First-principles data

RuSi [Pm3̄m, cubic], one excess Na atom, having taken the site of one Si, which it pushed off / r²SCAN / Na magnetic moment: 0 μB / relaxation volume ΔV_rel: 26.9 Å3 / shortest Na-Ru interatomic distance: 2.64 Å / shortest Na-Si interatomic distance: 2.72 Å